First-principles data

| Formula | System | Functional | Remark | Result |
|---|---|---|---|---|
| RhCl(CO)2* + AlH2* → Rh(CO)2* + AlH2Cl* on Rh(111) | - | harmonic transition-state theory on RPBE//rev-vdW-DF2 | a bond is so stretched that an adsorbate may be little more than its pieces; the barrier may be far too high, as the path may not begin at the reactant's lowest pose; only an estimate, as no saddle converged; further bonds break past the saddle | base-10 logarithm of the per-site forward rate constant in s⁻¹ at 200 °C and unit coverages 6.4; base-10 logarithm of the per-site forward rate constant in s⁻¹ at 300 °C and unit coverages 7.5; base-10 logarithm of the per-site forward rate constant in s⁻¹ at 400 °C and unit coverages 8.2; common logarithm of the rate constant of the back reaction in s⁻¹ per site, at 300 °C and unit coverages -1.6 |
| CH3CHCH2(ads) → CH3CHCH(ads) + H(ads) on the Ir(111) surface | - | harmonic transition-state theory on r²SCAN+rVV10//rev-vdW-DF2 | the same calculation in rev-vdW-DF2 missed its lab check on barriers | 200 °C forward rate constant, log10(k/s⁻¹) 12.0; 300 °C forward rate constant, log10(k/s⁻¹) 12.1; 400 °C forward rate constant, log10(k/s⁻¹) 12.2; common logarithm of the rate constant of the back reaction in s⁻¹ per site, at 300 °C and unit coverages 8.5; log10 of the reaction probability per gas-surface collision at 300 °C 0.0 |
| the reaction RuF* → Ru* + F* on Ru(0001) precovered with 23.6 B per nm² | 1.02 nm² cell | harmonic transition-state theory on optB88-vdW//rev-vdW-DF2 | the same calculation in rev-vdW-DF2 missed its lab check on clean surfaces' barriers; the layer has a lower arrangement that the search missed; the search may have missed a lower arrangement of the layer; only an estimate, as no saddle converged | 200 °C forward rate constant, log10(k/s⁻¹) 12.9; 300 °C forward rate constant, log10(k/s⁻¹) 12.8; 400 °C forward rate constant, log10(k/s⁻¹) 12.8 |
| the reaction SiCl* + H* → HCl* + Si* on Si-terminated C49-TiSi2(021) (axes a < c < b) | - | harmonic transition-state theory on RPBE//rev-vdW-DF2 | - | base-10 logarithm of the per-site forward rate constant in s⁻¹ at 200 °C and unit coverages -4.2; base-10 logarithm of the per-site forward rate constant in s⁻¹ at 300 °C and unit coverages -1.1; base-10 logarithm of the per-site forward rate constant in s⁻¹ at 400 °C and unit coverages 1.0; common logarithm of the rate constant of the back reaction in s⁻¹ per site, at 300 °C and unit coverages 9.4 |
| CH3CH(CH3)NCHCNC(CH2)CH3* → CH3CH(CH2)NCHCNC(CH2)CH3* + H* step on the Ni-terminated δ-Ni2Si(100) slab (axes b < a < c) | - | harmonic transition-state theory on optB88-vdW//rev-vdW-DF2 | the same calculation in rev-vdW-DF2 missed its lab check on barriers | 200 °C forward rate constant, log10(k/s⁻¹) 1.7; 300 °C forward rate constant, log10(k/s⁻¹) 3.4; 400 °C forward rate constant, log10(k/s⁻¹) 4.7; common logarithm of the rate constant of the back reaction in s⁻¹ per site, at 300 °C and unit coverages 8.7 |
| reaction SiCH3* → CH3* + Si* on Si-terminated PtSi(011) (axes b < a < c) | - | harmonic transition-state theory on RPBE//rev-vdW-DF2 | - | 200 °C forward rate constant, log10(k/s⁻¹) -2.0; 300 °C forward rate constant, log10(k/s⁻¹) 0.6; 400 °C forward rate constant, log10(k/s⁻¹) 2.5; common logarithm of the rate constant of the back reaction in s⁻¹ per site, at 300 °C and unit coverages -3.1 |
| surface reaction CH3C(CH2)N* + O* ⟶ CH3C(CH)N* + OH* on the Mo(111) slab | - | harmonic transition-state theory on RPBE//rev-vdW-DF2 | - | base-10 logarithm of the per-site forward rate constant in s⁻¹ at 200 °C and unit coverages 5.3; base-10 logarithm of the per-site forward rate constant in s⁻¹ at 300 °C and unit coverages 6.6; base-10 logarithm of the per-site forward rate constant in s⁻¹ at 400 °C and unit coverages 7.6; common logarithm of the rate constant of the back reaction in s⁻¹ per site, at 300 °C and unit coverages 4.4 |
| the reaction Si(CH3)2(OH)* → Si(CH3)(OH)* + CH3* on W(110) | - | harmonic transition-state theory on rev-vdW-DF2 | this method missed its lab check on barriers | 200 °C forward rate constant, log10(k/s⁻¹) 7.2; 300 °C forward rate constant, log10(k/s⁻¹) 8.2; 400 °C forward rate constant, log10(k/s⁻¹) 8.9; common logarithm of the rate constant of the back reaction in s⁻¹ per site, at 300 °C and unit coverages 4.1 |
| elementary step NiHCl* + H* → NiCl* + H2* on Al/Ni-terminated NiAl(110) | - | harmonic transition-state theory on RPBE//rev-vdW-DF2 | - | base-10 logarithm of the per-site forward rate constant in s⁻¹ at 200 °C and unit coverages 3.7; base-10 logarithm of the per-site forward rate constant in s⁻¹ at 300 °C and unit coverages 5.3; base-10 logarithm of the per-site forward rate constant in s⁻¹ at 400 °C and unit coverages 6.5; common logarithm of the rate constant of the back reaction in s⁻¹ per site, at 300 °C and unit coverages 6.2 |
| the reaction WCl6* + SiH3* → WCl5* + SiH3Cl* on Si-terminated tetragonal WSi2(112) | - | harmonic transition-state theory on r²SCAN+rVV10//rev-vdW-DF2 | the same calculation in rev-vdW-DF2 missed its lab check on barriers; no saddle, as the path falls straight to the products | base-10 logarithm of the per-site forward rate constant in s⁻¹ at 200 °C and unit coverages 9.8; base-10 logarithm of the per-site forward rate constant in s⁻¹ at 300 °C and unit coverages 10.0; base-10 logarithm of the per-site forward rate constant in s⁻¹ at 400 °C and unit coverages 10.1; common logarithm of the rate constant of the back reaction in s⁻¹ per site, at 300 °C and unit coverages 8.4 |
| MoO(OH)Cl2* decomposition to Mo(OH)Cl2* + O* over Mo/N-terminated β-Mo2N(001) | - | harmonic transition-state theory on optB88-vdW//rev-vdW-DF2 | the same calculation in rev-vdW-DF2 missed its lab check on barriers; the program warned about an electronic state | 200 °C forward rate constant, log10(k/s⁻¹) -3.2; 300 °C forward rate constant, log10(k/s⁻¹) -0.2; 400 °C forward rate constant, log10(k/s⁻¹) 1.8; common logarithm of the rate constant of the back reaction in s⁻¹ per site, at 300 °C and unit coverages 7.7 |
| Al(CH3CH(CH3)O)(CH3)(ad) dissociation to Al(CH3)(ad) + CH3CH(CH3)O(ad) over Al3Ti(110) (Al termination) | - | harmonic transition-state theory on r²SCAN+rVV10//rev-vdW-DF2 | the same calculation in rev-vdW-DF2 missed its lab check on barriers; the saddle has no imaginary mode on a rigid slab | 200 °C forward rate constant, log10(k/s⁻¹) 6.3; 300 °C forward rate constant, log10(k/s⁻¹) 7.4; 400 °C forward rate constant, log10(k/s⁻¹) 8.1; common logarithm of the rate constant of the back reaction in s⁻¹ per site, at 300 °C and unit coverages 10.0 |
| reaction MoCl5* + H* → MoCl4* + HCl* on Si-terminated tetragonal MoSi2(112) precovered with 7.3 H per nm² | 1.24 nm² cell | harmonic transition-state theory on rev-vdW-DF2 | this method missed its lab check on clean surfaces' barriers; the layer rearranges into a higher form than its reference, and a lower one may exist; it may split as it lands; the surface itself rearranges; the barrier may be too low, as DFT didn't follow the whole path; DFT didn't follow the whole path; may be too fast, as any rise to the separated fragments isn't counted | base-10 logarithm of the per-site forward rate constant in s⁻¹ at 200 °C and unit coverages -7.3; base-10 logarithm of the per-site forward rate constant in s⁻¹ at 300 °C and unit coverages -3.8; base-10 logarithm of the per-site forward rate constant in s⁻¹ at 400 °C and unit coverages -1.3 |
| elementary step SiH2F2* → SiHF2* + H* at the Ni/Si-terminated (111) surface of NiSi | - | harmonic transition-state theory on optB88-vdW//rev-vdW-DF2 | the same calculation in rev-vdW-DF2 missed its lab check on barriers | 200 °C forward rate constant, log10(k/s⁻¹) 8.7; 300 °C forward rate constant, log10(k/s⁻¹) 9.2; 400 °C forward rate constant, log10(k/s⁻¹) 9.5; common logarithm of the rate constant of the back reaction in s⁻¹ per site, at 300 °C and unit coverages 0.3; log10 of the reaction probability per gas-surface collision at 300 °C -3.3 |
| *CH3C(CH)OH → *CH3C(CH)O + *H on CoSi2(111) (Si-terminated) | - | harmonic transition-state theory on RPBE//rev-vdW-DF2 | - | 200 °C forward rate constant, log10(k/s⁻¹) 9.4; 300 °C forward rate constant, log10(k/s⁻¹) 10.1; 400 °C forward rate constant, log10(k/s⁻¹) 10.5; common logarithm of the rate constant of the back reaction in s⁻¹ per site, at 300 °C and unit coverages 3.2 |
| elementary step IrF* + H* ⟶ Ir* + HF* on Al/Ir-terminated IrAl(110) | - | harmonic transition-state theory on optB88-vdW//rev-vdW-DF2 | the same calculation in rev-vdW-DF2 missed its lab check on barriers; the saddle is only one stage's, and another may be higher; DFT didn't follow the whole path | base-10 logarithm of the per-site forward rate constant in s⁻¹ at 200 °C and unit coverages -1.4; base-10 logarithm of the per-site forward rate constant in s⁻¹ at 300 °C and unit coverages 1.0; base-10 logarithm of the per-site forward rate constant in s⁻¹ at 400 °C and unit coverages 2.7; common logarithm of the rate constant of the back reaction in s⁻¹ per site, at 300 °C and unit coverages 11.3 |
| Ta(NH)F4(ads) → TaNF4(ads) + H(ads) on ε-TaN(10-11) (N termination) | - | harmonic transition-state theory on rev-vdW-DF2 | this method missed its lab check on barriers | 200 °C forward rate constant, log10(k/s⁻¹) 5.2; 300 °C forward rate constant, log10(k/s⁻¹) 6.7; 400 °C forward rate constant, log10(k/s⁻¹) 7.7; common logarithm of the rate constant of the back reaction in s⁻¹ per site, at 300 °C and unit coverages -2.4 |